Crystal & Space group & System & Functional & Result & measured \\
\hline
BaPdF4 & I4/mcm & element: F & an NMR calculation (GIPAW in PBEsol) & largest span of ¹⁹F's shielding 653 ppm & - \\
cubic Sr2RuH6 & Fm-3m, no. 225 & - & r2SCAN+rVV10 & net magnetic moment 0.0 μB per atom & - \\
SrLa2C6 & P21/c & temperature: 900, bands: hse06, carriers: electrons, doping: 19 & r2SCAN's bands fitted to HSE06's (with spin-orbit coupling) & band gap of the bands used, in HSE06 with spin-orbit coupling 1.68 eV & - \\
orthorhombic Ga2OSe2 & Cmc21, no. 36 & - & r2SCAN+rVV10 & shear modulus 23 GPa; Young's modulus 53 GPa & - \\
orthorhombic BaSe2 (barium diselenide) & C2221, no. 20 & temperature: 600, bands: hse06, carriers: electrons, doping: 19 & strained cells' levels (r2SCAN, without spin-orbit coupling) & electrons' deformation potential 1.4 eV & - \\
C40 TaSi2 & P6222 & - & r2SCAN meta-GGA & computed band gap 0.0 eV & band gap = 0 eV (a metal, no gap) \\
KYTe2 & R-3m & - & r2SCAN+rVV10 & density 4.54 g/cm³; energy above competing phases -161 meV/atom; cohesive energy 4.22 eV/atom & - \\
orthorhombic BaMg2Si2O7 & Cmcm, no. 63 & - & HSE06 hybrid DFT & computed least direct gap 6.25 eV & - \\